scalar-relativistic ωB97M-V predicts that the F–Rh pair (neutral atoms, isolated) (lowest-energy state found, with respect to the isolated atoms) (remark: not checked against measurements) has a pair potential V(r) at r = 0.5 Å of 804.3 eV, a pair potential V(r) at r = 0.6 Å of 431.5 eV, a pair potential V(r) at r = 0.7 Å of 239.4 eV, a pair potential V(r) at r = 0.8 Å of 139.2 eV, a pair potential V(r) at r = 0.9 Å of 83.33 eV and a pair potential V(r) at r = 1 Å of 49.81 eV.
scalar-relativistic MP2 predicts that the Cl–Sb pair (neutral atoms, isolated) (lowest-energy state found, with respect to the isolated atoms) (remark: not checked against measurements) has a pair potential V(r) at r = 1.5 Å of 17.55 eV, a pair potential V(r) at r = 1.6 Å of 10.09 eV, a pair potential V(r) at r = 1.8 Å of 1.795 eV, a pair potential V(r) at r = 2 Å of -1.635 eV and a pair potential V(r) at r = 2.2 Å of -2.800 eV.
scalar-relativistic CCSD(T) predicts that the Si–Zn pair (neutral atoms, isolated) (lowest-energy state found, with respect to the isolated atoms) (remark: not checked against measurements) has a pair potential V(r) at r = 0.2 Å of 8019.4 eV, a pair potential V(r) at r = 0.25 Å of 5038.6 eV, a pair potential V(r) at r = 0.3 Å of 3294.1 eV, a pair potential V(r) at r = 0.35 Å of 2226.9 eV, a pair potential V(r) at r = 0.4 Å of 1546.6 eV and a pair potential V(r) at r = 0.45 Å of 1108.3 eV.
scalar-relativistic r2SCAN predicts that an isolated pair of neutral Rb and Rh atoms (lowest electronic state found, relative to the separate atoms) (remark: not checked against measurements) has a pair potential V(r) at r = 2.2 Å of -0.564 eV.
scalar-relativistic Hartree-Fock gives an isolated pair of neutral H and Ba atoms (lowest electronic state found, relative to the separate atoms) (remark: not checked against measurements) a pair potential V(r) at r = 0.25 Å of 749.8 eV, a pair potential V(r) at r = 0.3 Å of 506.5 eV, a pair potential V(r) at r = 0.35 Å of 355.3 eV, a pair potential V(r) at r = 0.4 Å of 259.7 eV, a pair potential V(r) at r = 0.45 Å of 196.5 eV and a pair potential V(r) at r = 0.5 Å of 152.5 eV.
scalar-relativistic ωB97M-V gives an isolated pair of neutral Re and Hg atoms (lowest electronic state found, relative to the separate atoms) (remark: not checked against measurements; lacks spin-orbit coupling, which matters here) a pair potential V(r) at r = 1.2 Å of 136.1 eV, a pair potential V(r) at r = 1.3 Å of 89.56 eV, a pair potential V(r) at r = 1.4 Å of 60.01 eV, a pair potential V(r) at r = 1.5 Å of 40.93 eV, a pair potential V(r) at r = 1.6 Å of 28.00 eV and a pair potential V(r) at r = 1.8 Å of 13.08 eV.
scalar-relativistic r2SCAN gives an isolated pair of neutral S and Sr atoms (lowest electronic state found, relative to the separate atoms) (remark: not checked against measurements) a pair potential V(r) at r = 1.8 Å of 1.990 eV, a pair potential V(r) at r = 2 Å of -1.874 eV and a pair potential V(r) at r = 2.2 Å of -3.552 eV.
scalar-relativistic CCSD(T) gives the C–Pt pair (neutral atoms, isolated) (lowest-energy state found, with respect to the isolated atoms) (remark: not checked against measurements) a pair potential V(r) at r = 0.5 Å of 722.8 eV, a pair potential V(r) at r = 0.6 Å of 403.9 eV and a pair potential V(r) at r = 0.7 Å of 226.6 eV.
scalar-relativistic CCSD(T) gives the Na–P pair (neutral atoms, isolated) (lowest-energy state found, with respect to the isolated atoms) (remark: not checked against measurements) a pair potential V(r) at r = 0.1 Å of 12198.2 eV, a pair potential V(r) at r = 0.125 Å of 8566.4 eV, a pair potential V(r) at r = 0.15 Å of 6324.4 eV, a pair potential V(r) at r = 0.2 Å of 3743.2 eV, a pair potential V(r) at r = 0.25 Å of 2358.9 eV and a pair potential V(r) at r = 0.3 Å of 1564.7 eV.
scalar-relativistic CCSD(T) gives the Br–Sb pair (neutral atoms, isolated) (lowest-energy state found, with respect to the isolated atoms) (remark: not checked against measurements) a pair potential V(r) at r = 0.45 Å of 3569.9 eV, a pair potential V(r) at r = 0.5 Å of 2594.2 eV, a pair potential V(r) at r = 0.6 Å of 1481.0 eV, a pair potential V(r) at r = 0.7 Å of 895.9 eV, a pair potential V(r) at r = 0.8 Å of 546.7 eV and a pair potential V(r) at r = 0.9 Å of 336.5 eV.
scalar-relativistic Hartree-Fock predicts that the Kr–Bi pair (neutral atoms, isolated) (lowest-energy state found, with respect to the isolated atoms) (remark: not checked against measurements) has a pair potential V(r) at r = 0.35 Å of 10213.9 eV, a pair potential V(r) at r = 0.4 Å of 7065.1 eV, a pair potential V(r) at r = 0.45 Å of 4976.3 eV, a pair potential V(r) at r = 0.5 Å of 3556.3 eV, a pair potential V(r) at r = 0.6 Å of 1949.7 eV and a pair potential V(r) at r = 0.7 Å of 1154.6 eV.
scalar-relativistic CCSD(T) predicts that an isolated pair of neutral Cd and Xe atoms (lowest electronic state found, relative to the separate atoms) (remark: not checked against measurements) has a pair potential V(r) at r = 2.6 Å of 1.379 eV, a pair potential V(r) at r = 2.8 Å of 0.796 eV, a pair potential V(r) at r = 3 Å of 0.452 eV, a pair potential V(r) at r = 3.25 Å of 0.211 eV, a pair potential V(r) at r = 3.5 Å of 0.087 eV and a pair potential V(r) at r = 3.75 Å of 0.026 eV.